Simulation summary

DFT (PBE) run on Pb2TeS (P4/mmm) finished: ΔE_mix vs. Fm-3m PbS and Fm-3m PbTe = 86.41 meV/atom
hybrid DFT (HSE06) run on ordered PbTe0.75S0.25 (Pm-3m) (remark: doubtful: it includes the strain energy of another functional's geometry) finished: ΔE_mix vs. Fm-3m PbS and Fm-3m PbTe = 63.84 meV/atom